DFT results

Calculations on O* on +4%-strained Os_ML/Rh/Os(0001) with BEEF-vdW (VASP, free layers: 2, k points: 12, layers: 7) yield an E_ads(O) at 1/4 ML of -3.01 eV.
Calculations on Mo Σ3(111) with substitutional S at the expanded GB site with r2SCAN yield a segregation energy normalised per defect of -2.59 eV and a grain-boundary free volume of 0.942 Å.
With HSE06, we obtain for Si hopping along Si⁰-Si²⁺-O at a Si(001)/SiO2 interface, model A (entry 32: Si-Si 2.36 Å, Si-O-Si 142°) a form. energy w.r.t. the atom in c-Si of 3.25 eV, a reaction energy of the hop of 0.08 eV and a migration energy barrier of 1.28 eV.
With r2SCAN, we obtain for C for Si in plane 1 (site 1, with 4 Si as neighbours) at a contact of amorphous Ni0.50Si0.50 on Si, sample 3 an excess volume introduced by the dopant of -17.7 Å3, an energy retained once the dopant has been removed of 0.00025 eV and an absolute value of the volume change that persists after the dopant is removed of 0.065 Å3.
Calculations on the 2HF + F(HO)₂Si-OSiF₃ reaction with CCSD(T) at the basis limit yield a reaction energy of -0.156 eV.
With BEEF-vdW (VASP, free layers: 2, k points: 12, layers: 4), we obtain for O₂ on a clean Pd monolayer on Pt(111) an activation energy for O₂ dissociation of 0.16 eV, a dissociative adsorption energy of O₂ of -1.86 eV and a work function of the surface before the arrival of O₂ of 5.33 eV.
With r2SCAN (VASP, four layers), we obtain for a +0.7%-strained scandium (0001) surface with adsorbed O atoms an E_ads(O) at 1/4 ML of -6.80 eV.
Calculations on the O-doped Mo Σ9(221) grain boundary (O replacing Mo at the open site) with LDA (CP2K, on a learned potential's structure, mesh ang: 28, transmission mesh ang: 130) yield a specific GB resistivity γ of 1.092 fΩ m².
With the mean of r2SCAN and BEEF-vdW, we obtain for oxygen on a monolayer of Mo on Pd(111) an E_ads(O) at 1/4 ML of -4.08 eV, a differential O adsorption energy from 1/4 to 1/2 ML of -4.08 eV, an O adsorption energy (θ = 1/2 → 1 ML) of -3.75 eV, a Δφ(θ = 1/4 ML) of -0.07 eV, a perpendicular O vibrational frequency at 1/4 ML of 489 cm-1 and a layer inversion energy for the two outermost layers under adsorbed oxygen of 0.92 eV atom⁻¹.
With r2SCAN (VASP), we obtain for O-covered Ti(0001) prepared by dosing 100 L of O₂ at 300 K an E_ads of the last O atoms of -5.38 eV and an adsorption energy averaged over all adsorbed O atoms of -5.98 eV.
Calculations on Sn for Si in plane 4 (site 2, with 4 Si as neighbours) at a contact of amorphous Ti0.33(Si,Ge)0.67 on Si0.5Ge0.5, sample 3 with r2SCAN (VASP, relaxed, k points: 4, spin orbit: False) yield a segregation energy relative to the bulk of 0.15 eV, a ΔΦ_Bn of -0.025 eV and an excess volume introduced by the dopant of 7.65 Å3.
With HSE06+SOC, we obtain for the In dopant occupying Si site 1 in plane 1 of an amorphous Ti₀.₅₀Si₀.₅₀ contact to Si (1 Ti and 4 Si nearest neighbors, sample 23) a segregation energy relative to the bulk of -1.33 eV and a ΔΦ_Bn of -0.055 eV.
Calculations on the Sn dopant occupying Si site 2 in plane 1 of an amorphous Co₀.₅₀Si₀.₅₀ contact to Si (3 Co and 4 Si nearest neighbors, sample 1) with HSE06+SOC yield a segregation energy relative to the bulk of 0.08 eV and a ΔΦ_Bn of -0.03 eV.
With r2SCAN (VASP), we obtain for O adsorbed on monolayer Tc on Ru/Ir(111) an E_ads(O) at 1/4 ML of -3.82 eV and a differential O adsorption energy from 1/4 to 1/2 ML of -3.58 eV.
Calculations on atomic oxygen on the Al monolayer supported on Ir(111) at a strain of +4% with r2SCAN (VASP, free layers: 2, k points: 12, layers: 4, spin orbit: False) yield an E_ads(O) at 1/4 ML of -5.15 eV and a perpendicular O vibrational frequency at 1/4 ML of 481 cm-1.
With HSE06 (our DFT code, on a learned potential's structure, mesh ang: 24), we obtain for the Cl-doped Ir Σ5(210) grain boundary (substitution at the loose site) a segregation energy normalised per defect of -2.42 eV.